Calculated properties

PBEsol on HSE06 geometries predicts that Mg on Hf's site next to Si on Hf's site in HfO2 (space group Pca21) (charge -1, spin 1/2, about C1 symmetry, nucleus: O with 1 Si at 1.89 Å and 2 Hf at 2.09 to 2.21 Å, 2.19 Å from the atom with the most spin) (remark: this charge is never the stable one; the electron may be partly the host's own) has a Fermi contact hyperfine coupling a_iso of ¹⁷O of -41.5 MHz, a uniaxial hyperfine constant b of the oxygen-17 nucleus (A∥ = a + 2b) of -46.0 MHz, a ¹⁷O NQCC of -3.34 MHz and a N↑ − N↓ in the atom's Voronoi cell of 0.287 electrons.